Computed values

r2SCAN+rVV10 gives RbICl2 (space group Pa-3) a hole effective mass in the heaviest direction of 3.98 m_e, an energy separation to the next band at the valence band maximum of 0.10 eV, a smallest vertical gap to the next band up among states near the conduction band edge of 0.00 eV, a minimum splitting between the top two valence bands near the VBM of 0.00 eV, an abs(E<sub>c</sub>↑ − E<sub>c</sub>↓) of 0.00 eV and a depth of the highest opposite-spin valence state below the valence band maximum of 0.00 eV.
r²SCAN predicts that La2MgSi3O10 (space group P-1) has a ΔH<sub>f</sub> of -3.27 eV/atom.